We ran Meep, on r2SCAN with the gap of HSE06 on warwickite-type MgGaO(BO3) and found that its wire-grid extinction ratio at 193 nm is 1.1 dB and its wire-grid transmittance at 193 nm is 90 %. We ran Meep, on r2SCAN on Mn6Fe7 (I4/mmm) and found that its wire-grid extinction ratio at 193 nm is 10.6 dB and its wire-grid transmittance at 193 nm is 24 %. When Sc2(SO4)3 (scandium sulphate) (R-3c) is calculated with Meep, on r2SCAN with the gap of HSE06, the wire-grid extinction ratio at 193 nm is 0.1 dB and the wire-grid transmittance at 193 nm is 95 %. We ran Meep, on r2SCAN on HgBiSb (Cm) and found that its wire-grid extinction ratio at 193 nm is 6.5 dB and its wire-grid transmittance at 193 nm is 21 %.